DFT results

* Cd5S2Te4Zn (No. 156): r2SCAN meta-GGA volume 30.7 Å3/atom
* WMo2Si6 (C222): PET-OMAD-S (machine-learned potential) volume 13.2 Å3/atom